DFT results

Compound	System	Theory	Remark	Ta–N distance (attacked atom to leaving atom) [Å]	Distance of the molecule's oxygen atom from the attacked tantalum atom [Å]	Separation between the incoming molecule's O and the transferred H [Å]	Leaving N–transferred H separation [Å]
Ta3N5 (amorphous)	reaction Ta-N + CH3OH → Ta-OCH3 + H-N of one molecule with one Ta-N bond, at one 2.11 Å bond picked for a low transition state, with the attacked Ta bonded to 6 N, and the leaving N to 4 Ta at angles of 95°, 119° and 148° to the bond, with the molecule beside it, before it reacts	r2SCAN+rVV10	a learned potential made the glass; other bonds change too	2.15	2.20	1.04	2.29